Calculations on a substrate-free Hf0.5Zr0.5O2 film with a thickness of 2 cation layers, cut parallel to the (010) plane of the polar Pca21 crystal (c-axis polarization, alternating hafnium and zirconium planes, uncovered surfaces) with r2SCAN+rVV10 (remark: not checked against measurements; the film left that phase as it relaxed, and what it became depends on the search) yield a layer-averaged cation Bader charge (cation layer 1 from the surface, mean of top and bottom) of 2.56 e. Calculations on a free-standing (001) film of 6 cation layers cut from tetragonal (P42/nmc) HfO2 (indexed on a 3.6 × 3.6 × 5.2 Å cell, with 1 H2O taken up on each face per 25 Å² cell) with r2SCAN+rVV10 (remark: not checked against measurements; the film left that phase as it relaxed, and what it became depends on the search) yield a layer-averaged cation Bader charge (cation layer 1 from the surface, mean of top and bottom) of 2.64 e, a layer-averaged cation Bader charge (cation layer 2 from the surface, mean of top and bottom) of 2.66 e and a layer-averaged cation Bader charge (cation layer 3 from the surface, mean of top and bottom) of 2.66 e. With r2SCAN+rVV10, we obtain for an m-ZrO2 (001) slab in vacuum (P21/c, 6 cation layers) (HF adsorbed on both faces, 2 per 27 Å² on each) (remark: not checked against measurements) a layer-averaged cation Bader charge (cation layer 1 from the surface, mean of top and bottom) of 2.73 e, a layer-averaged cation Bader charge (cation layer 2 from the surface, mean of top and bottom) of 2.67 e and a layer-averaged cation Bader charge (cation layer 3 from the surface, mean of top and bottom) of 2.67 e.